Simulation summary

## gaseous CoCp(chd), name: (1,3-cyclohexadiene)(cyclopentadienyl)cobalt
ωB97X-D3(BJ) results
shortest central atom–ligand distance d(Co–C): 1.960 Å
max. central atom-ligand distance d(Co-C): 2.116 Å
Cp-Co-chd angle: 176 degrees

## gaseous Co(CO)2(NO)(py)⁻, doublet, in loosely held pieces, anion of: dicarbonyl(nitrosyl)(pyridine)cobalt
ωB97X-D3(BJ) results
shortest Co–C interatomic distance: 1.763 Å
shortest Co–N interatomic distance: 1.708 Å

## gaseous CoCp(PF3), name: (cyclopentadienyl)(trifluorophosphine)cobalt
ωB97X-D3(BJ) results
shortest central atom–ligand distance d(Co–C): 2.116 Å
max. central atom-ligand distance d(Co-C): 2.204 Å
interatomic distance d(Co-P): 2.085 Å
angle between the Co–Cp centroid vector and the Co–P bond: 135 deg